Calculated properties

A Ga atom (bonded to 4 O; 3.47 Å from the defect) at an O vacancy holding one H (charge +1; as H on metal; the missing O was bonded to 2 In and 2 Zn; nearest metals In at 2.2 Å, Zn at 2.3 Å, Zn at 3.2 Å, In at 3.3 Å and Ga at 3.5 Å) in amorphous InGaZnO4 with a low mass density of 5.24 g cm⁻³ was studied in HSE06 on r2SCAN geometries (remark: such values missed their lab check; a learned potential made the glass; includes a lasting rearrangement of the glass), where its nuclear quadrupole coupling constant C_Q of ⁷¹Ga equals 17.4 MHz.
solid Nd(C12H22NO2)3 (C12H22NO2 has SMILES CCC(C=C([O-])C(C)(C)C)=NCCOC) (molecular crystal, space group P-1, 2 formula units per primitive cell) was studied in rev-vdW-DF2, where its average neodymium–oxygen bond length equals 2.486 Å, its average neodymium–nitrogen bond length equals 2.582 Å, its min. intermol. H-H dist. equals 1.88 Å, its shortest C···H contact between neighbouring molecules equals 2.68 Å, its min. intermol. C-C dist. equals 3.43 Å and its shortest Nd···C contact between neighbouring molecules equals 4.07 Å.
C6H6 adsorbed on methylated amorphous SiO2 with 2.8 Si-CH3/nm² and 1.4 OH/nm² (model of SiOCH) (1.45 nm² surface unit cell) was studied in transition-state theory on ωB97M-V//r2SCAN+rVV10 (remark: not checked against measurements; one patch of a glass that a learned potential made; the slab may have a lower form), where its Arrhenius activation energy of molecular desorption at 250 °C equals 0.53 eV, its log10(k_des/s⁻¹) for molecular desorption at 150 °C equals 8.7, its log10(k_des/s⁻¹) for molecular desorption at 250 °C equals 9.9, its log10(k_des/s⁻¹) for molecular desorption at 350 °C equals 10.7 and its log10(k_des/s⁻¹) for molecular desorption at 450 °C equals 11.3.
An In atom (neighbours O at 2.04, 2.05, 2.06 and 2.20 Å; nearest metal In at 3.05 Å; 2.26 Å from the defect) at an O vacancy (charge +1; the missing O was bonded to 4 In; nearest metals In at 2.1 Å, In at 2.3 Å, In at 2.4 Å, In at 2.4 Å and Zn at 3.3 Å) in amorphous In-Zn-O with In:Zn = 1:1 was studied in r²SCAN (remark: a learned potential made the glass; it may ionize in a larger cell; this form is never the stable one in HSE06), where its s-orbital spin population in the atom's PAW sphere equals 0.018 electrons, its p-projected spin density integrated over the atomic PAW sphere equals 0.014 electrons and its d-orbital spin population in the atom's PAW sphere equals 0.006 electrons.
the second transition state in the aqueous cleavage of the Si-N bond of SiF3-NHSiH3 (a cluster model of silicon nitride) by H2SO4 (3 further explicit waters, etchant at 1 mol/L, its parts already together, associative path; at this point: H transfer) was studied in B3LYP-D4/C-PCM, where its d(Si–N) for the bond to the leaving group equals 1.772 Å and its magnitude of the imaginary wavenumber equals 817 cm-1.
Within r²SCAN, N on O's site in amorphous Ga-Zn oxide (Ga:Zn = 1:1) (at an O site originally bonded to Ga at 1.83 Å, Zn at 1.97 Å, Zn at 2.07 Å, Zn at 2.31 Å) (remark: a learned potential made the glass; not checked against measurements, and a related check on crystals missed; the RPA puts such levels lower in energy; one site in one model) is found to have a transition level ε(1+/1−) measured down from the CBM of 1.04 eV.
Within harmonic transition-state theory on RPBE//rev-vdW-DF2, the bond-breaking step CO2* → CO* + O* on oxygen-precovered iridium (111), 5.8 O nm⁻² (1.03 nm² surface supercell) (remark: the barrier may be too high, as the path starts above the reactants' lowest state; the reactant is unbound in this method, so this means little) is found to have a log10(k_f/s⁻¹) at 200 °C of -3.1, a log10(k_f/s⁻¹) at 300 °C of -0.7 and a log10(k_f/s⁻¹) at 400 °C of 1.0.
Within optB88-vdW//rev-vdW-DF2, the reaction ScCl2* + H* → ScCl* + HCl* on the Al/Sc-terminated Al3Sc(111) surface (remark: this method puts whole depositions too far uphill) is found to have a ΔE of reaction with adsorbates at infinite separation of 2.76 eV.
C at the O position in baddeleyite (O2Zr) (charge -1, spin 1/2, on the O site with 4 Zr at a mean 2.21 Å, about C1 symmetry, nucleus: Zr with 6 O at 2.07 to 2.32 Å and 1 C at 2.19 Å, 2.19 Å from the atom with the most spin) was studied in HSE06 (remark: this charge is never the stable one), where its C_Q(⁹¹Zr) equals -26.2 MHz, its quadrupolar asymmetry parameter η_Q equals 0.64, its net spin within the atom's Voronoi cell equals 0.024 electrons, its s-orbital spin population in the atom's PAW sphere equals 0.006 electrons, its p-projected spin magnetization within the atom's PAW sphere equals 0.004 electrons and its d-orbital spin population in the atom's PAW sphere equals 0.010 electrons.
Within ωB97M-V//r2SCAN+rVV10, the reaction Hf* + F* + NH3(g) → Hf(NH2)* + HF(g) at a top Hf atom (originally bonded to already come out onto the surface, 6.3 Å from its site, and has 6 F) on fluorinated monoclinic HfO2(-111), with 18.3 F per nm² (in a rebuilt form of the surface, 1.31 nm² cell) (remark: not checked against measurements; the surface has many rebuilt forms, and lower ones may exist; the surface is metastable, as it has a lower form) is found to have an energy of reaction for ligand uptake of 0.84 eV.
Within HSE06 on r2SCAN geometries, an O atom (bonded to 2 In and 2 Zn; 3.66 Å from the defect) at interstitial H (charge +1; as a hydroxyl; nearest metals Zn at 2.5 Å, Zn at 2.5 Å, In at 2.7 Å, In at 2.9 Å and Zn at 3.1 Å) in amorphous In-Zn-O with In:Zn = 1:2 (remark: such values missed their lab check; a learned potential made the glass; includes a lasting rearrangement of the glass; the sign means little, as η is near 1) is found to have a ¹⁷O NMR quadrupolar coupling parameter C_Q of 1.94 MHz.
One N2 molecule in Si32C16O48H32 model of organosilicate glass (SiCOH) in which one bridge in four is CH2 (energetically preferred site in one glass model, centered 2.76 Å from the nearest atom of the unperturbed network, closest approach N–H at 2.59 Å) was studied in r2SCAN on r2SCAN+rVV10 geometries (remark: not checked against measurements; the glass is a bond-switching model), where its solution energy (relative to the free gas, negative if bound) equals -0.08 eV.
the surface reaction CHCHCHCC* + O* ⟶ CCHCHCC* + OH* on the Ru(10-11) slab was studied in RPBE//rev-vdW-DF2 (remark: not checked against measurements), where its ΔE of reaction with adsorbates at infinite separation equals 0.24 eV.
The reaction AlMe2(OiPr) → AlC4H10O* + CH3* (AlMe2(OiPr) = isopropoxodimethylaluminium) at a full inhibitor layer of acetylacetone (enol) (bound by Hacac → C5H7O2* + ½ H2; 2.7 per nm²) on bare W(110) (1.48 nm² cell) was studied in rev-vdW-DF2//r2SCAN+rVV10 (remark: not checked against measurements), where its ΔE_r for forming the adsorbed products from the non-interacting reactants equals 0.05 eV.
Within PBE0-D3(BJ)//ωB97X-D3(BJ), the protonolysis reaction InF3(g) + HCl(g) → InClF2(g) + HF(g) is found to have an enthalpy change from reactants to products at 298 K of -64.3 kJ/mol.
Within r2SCAN+rVV10, Rh2 cluster on freestanding monolayer MoS2 with one in 16 top S atoms missing (unreacted with the surface) (remark: this method missed its lab check; only one of the forms has an atom in the vacancy) is found to have an energy of the heaped or upright form less the flat-lying form of 3.31 eV.